Simulation summary

Within DD-r2SCAN, aluminum at the tin position (AlSn) in rutile SnO2 (lowest formation energy configuration for each q) (remark: not checked against measurements) is found to have a V_rel (q = 0) of -6.4 Å^3. Within r2SCAN on r2SCAN+rVV10 geometries, an O atom (in C6H18HfN3O3; bonded to H and O; donating an H bond to O) of the adsorbed product of the step O-Hf(NMe2)3* + O3 → O-Hf(NMe2)2(NMeCH2-OOOH)* (earlier: Hf(NMe2)4 binds at O-H and loses NMe2 as HNMe2) on hydroxylated monoclinic HfO2(-111) surface (2.3 terminal OH/nm², 2.3 bridging OH/nm²) (surface coverage 0.76 nm⁻²) (remark: the product may have lower forms; less sure, as electrons probably drifted into a level that the hole pulls down) is found to have a Bader charge on O in the core-hole state, including the charge of the hole of -0.40 e and a Bader electron gain ΔN of the adsorbate in response to core ionization (overestimates the transferred charge) of 0.17. the Cu adatom on Al/Cu-terminated D513 Cu2Al3(11-20) (unreconstructed) was studied in r2SCAN + transition-state theory with r2SCAN vibrations (remark: this method missed its lab check on pure metals' adatoms; this ideal face wouldn't be stable in equilibrium; the path runs obliquely to this direction), where its decimal logarithm of the defect diffusivity in cm²/s for surface migration along [001] at 300 °C equals -16.4. Within r2SCAN+rVV10, monoclinic Hf0.5Zr0.5O2 (P21/c) alloyed with Te at 12.5% of the metal sites (fully relaxed, single Hf14Zr14Te4O64 SQS) is found to have an effective coordination of Te atoms of 4.3, an average bond length of Te of 2.042 Å, an effective coordination of Hf atoms of 6.7, an average bond length of Hf of 2.133 Å, an effective coordination of Zr atoms of 6.8 and an average bond length of Zr of 2.145 Å. Within ωB97M-V//ωB97X-D3(BJ), gaseous IrI(CO)⁻ (anion of: carbonyliodoiridium) is found to have a GS spin multiplicity of 2. Gold at the silicon position (AuSi) in β-Si3N4 in P63/m (charge 0, spin 1/2, about C1 symmetry, nucleus: Au with 4 N at 1.95 to 2.14 Å, part of the defect, 2.14 Å from the atom with the most spin) was studied in r2SCAN on HSE06 geometries (remark: transition-metal guests' couplings missed their lab check; the ground state is unsure; the orbital term is left out, and may be large), where its isotropic HFCC of gold-197 equals -99.1 MHz and its b(¹⁹⁷Au) (A_∥ = A_iso + 2b) equals 16.2 MHz. The hafnium–hafnium complex (HfIn–HfIn) in ZnGaInO4 in P2/m (ordered Ga/Zn rows, defect charge +2, site: In, nearest neighbors: 6 × O at 2.17–2.23 Å) was studied in r2SCAN, where its avg. Bader charge (2 O sites, 3.6 Å from defect center) equals -1.30 e, its avg. Bader charge (2 O sites, 5.3 Å from defect center) equals -1.29 e, its avg. Bader charge (2 O sites, 5.6 Å from defect center) equals -1.30 e, its avg. Bader charge (2 Ga sites, 6.0 Å from defect center) equals 1.89 e and its avg. Bader charge (2 O sites, 6.2 Å from defect center) equals -1.29 e. an adlayer of acac on Si-terminated PtSi(011) (axes b < a < c) (1.58 nm² cell, acac: acetylacetonate) was studied in optB88-vdW//rev-vdW-DF2 (remark: not checked against measurements; the program warned about an electronic state), where its average formation energy ΔE_form per adsorbed species at 2.5 adsorbates/nm², with gaseous CH4, H2O and H2 as references equals 3.15 eV. Nitrogen at an interstitial site (N_{i}) in Ni in Fm-3m (ferromagnetic, p(N2) = 1 bar, assuming no compound formation) was studied in PBEsol on rescaled RPBE geometries (remark: the same calculation in RPBE missed its lab check on heats of solution), where its log10 of the equilibrium concentration of dissolved N in atoms per host atom at 100 °C equals -10.4, its log10 of the equilibrium concentration of dissolved N in atoms per host atom at 400 °C equals -7.8 and its log10 of the equilibrium concentration of dissolved N in atoms per host atom at 800 °C equals -6.5. Ti migration by the interstitial mechanism in NiSi in Pnma (axes b < a < c) was studied in r2SCAN (remark: not checked against measurements), where its energy barrier for migration parallel to [010] equals 2.29 eV, its barrier to migration parallel to the (001) plane equals 2.37 eV, its migration barrier in all three dimensions equals 2.41 eV, its highest saddle-point energy along the Ti diffusion path relative to bulk Ti equals 4.10 eV, its relative energy of the true interstitial configuration, referenced to the most stable configuration with the atom on a host site equals 1.33 eV and its migration barrier for purely interstitial diffusion, without occupying a host lattice site equals 0.96 eV. Within ωB97M-V//PBE0-D3(BJ), the gas-phase reaction Y(iPr-fmd)3 + NH3 → Y(NH2)(iPr-fmd)2 + HiPr-fmd (iPr-fmd: N,N'-diisopropylformamidinato) (remark: not checked against measurements; the saddle lies below the separated products; the barrier from the reactants' complex may be much higher) is found to have an enthalpy of activation at 298 K (one step, relative to separated reactants) of 5.6 kJ mol⁻¹, a one-step free-energy barrier at T = 298 K and p = 1 bar, measured from the isolated reactants of 50 kJ mol⁻¹, a one-step free-energy barrier at T = 500 K and p = 1 bar, measured from the isolated reactants of 79 kJ mol⁻¹ and a one-step free-energy barrier at T = 700 K and p = 1 bar, measured from the isolated reactants of 107 kJ mol⁻¹. Within r2SCAN-D4/SMD//B3LYP-D4 with no outer waters and a literature proton hydration energy, the reaction [VO(O2)(OH)(H2O)3] ⇌ [VO(O2)(OH)2]⁻ + 2 H2O + H⁺ in aqueous solution (ligand, in any protonation state: peroxide) (remark: the same calculation in ωB97M-V/SMD missed its lab check; the method's mean absolute error on like measurements is 4.0 log units) is found to have a negative base-10 logarithm of the acid dissociation constant at 25 °C of -5.7. The reaction HfCp2Cl2 → C10H9Cl2Hf* + H* (by C-H scission; HfCp2Cl2 = dichlorobis(cyclopentadienyl)hafnium) at a full inhibitor layer of acetic acid (bound by AcOH → C2H3O2* + ½ H2; 7.6 per nm²), less one molecule per cell, on clean ruthenium (0001) surface (surface cell area 1.57 nm²) was studied in optB88-vdW//r2SCAN+rVV10 (remark: not checked against measurements), where its apparent activation energy relative to the separated reactants equals 2.11 eV, its activation barrier relative to the adsorbed state equals 2.75 eV, its transition-state destabilization by the inhibitor (positive if raised), inhibited minus uninhibited surface at their respective best sites equals 3.49 eV and its reaction energy to the adsorbed products, relative to the separated reactants equals 1.91 eV. the gas-phase reaction GaH2(nPr) → GaH + C3H8 was studied in transition-state theory on r2SCAN-D4//PBE0-D3(BJ) (remark: not checked against measurements), where its log10 k∞ (s⁻¹) at 200 °C equals -9.4, its log10 k∞ (s⁻¹) at 300 °C equals -5.5 and its log10 k∞ (s⁻¹) at 400 °C equals -2.7. Within optB88-vdW//rev-vdW-DF2, the reaction Cu(P(CH3)3)(acac)* + O* → Cu(CH3C(O)CHC(CH2)O)(P(CH3)3)* + OH* on Cu(111) (acac: acetylacetonate) (remark: the same calculation in rev-vdW-DF2 missed its lab check) is found to have an E_a relative to separately adsorbed reactants of 0.49 eV. Within r2SCAN+rVV10, the band of the antisymmetric Mo-O stretch of O bonded to Mo (one mode per cell) at the reacting site after the step Si-H* + MoO2Cl2 → Si-MoO2Cl* + HCl on H-passivated Si(110) surface with one H bonded to each top-layer Si (1.3 nm² surface cell) (remark: the product may have lower forms) is found to have a harmonic frequency of 976 1/cm and a harmonic frequency with H replaced by D of 976 1/cm.